[r²SCAN] monoclinic Sc8CoNi2 (space group C2/m): mass per unit volume = 4.17 g/cm³, formation energy with respect to competing phases = 3 meV per atom, cohesive energy of the solid = 4.44 eV per atom, electronic density of states at the Fermi level N(EF) = 0.81 per eV per atom
[r²SCAN] RbCu4Se3 (space group P4/mmm): mass per unit volume = 5.92 g/cm³, formation energy with respect to competing phases = 12 meV per atom, electronic density of states at the Fermi level N(EF) = 0.39 per eV per atom
[r²SCAN] cubic Sb2O3: mass per unit volume = 5.37 g/cm³, formation energy with respect to competing phases = -57 meV per atom, cohesive energy of the solid = 4.13 eV per atom; vs measured: density = 5.583 g/cm³ (senarmontite, X-ray); Sb2O3 (phase not stated): cohesive energy = 4.0547 eV per atom (0 K)
[r²SCAN] Pr24Mg7Bi (space group P4/mmm): mass per unit volume = 6.01 g/cm³, formation energy with respect to competing phases = 51 meV per atom, electronic density of states at the Fermi level N(EF) = 1.10 per eV per atom